crystal; space group; method; intrinsic resistivity at 300 K [μΩ cm]
Zr6Pt7Al16; Fm-3m; r²SCAN; 66.0
Ti₄GeN₃; P6₃/mmc, #194; r²SCAN; 32.0
NiAs-type TiAs; -; r²SCAN; 33.0
Ti5As3; Pnma; PBEsol; 290.0